Calculated properties

## monoclinic RuCo2NiSi8 in C2/m, #12
LDA results
DOS within ~0.4 eV of EF: 0.367 states/eV per atom

## BiCu2PS2 in I4/mmm
MACE-MPA-0 (machine-learned potential) results
bulk modulus B: 49 GPa

## HfS2, sheet
LDA results
CBM depth below vacuum: 5.41 eV

## BeTe in Fm-3m
PBE results
DOS within ~0.2 eV of EF: 0.310 states/eV per atom
Fermi-surface average of vF: 6.770 10⁵ m/s
relative energy vs. the sphalerite-type polymorph: 508.7 meV per atom

## rhombohedral ordered Hf0.5Zr0.5Mo2N3 in R3, #146, +1.6% biaxial strain in the (0001) plane
PET-OMat-S (machine-learned potential) results
E(ε) − E(0): 7.236 meV per atom
average in-plane stress (tensile positive): 6.543 GPa

## rhombohedral ordered Sc0.5Al0.5N in R-3m, #166
rev-vdW-DF2 results
remark: doubtful: it includes the strain energy of another functional's geometry
energy measured from that of the R-3m ordering with an unlike-pair fraction of 25%: -2.964 meV per atom

## TiSnS4, 2D slab, +2% biaxial strain in its plane
PBEsol results
VBM depth below vacuum: 6.79 eV

## tetragonal BaRu2P2 in I4/mmm, #139
PBEsol results
ρλ along the c-axis: 28.30 10⁻¹⁶ Ω m²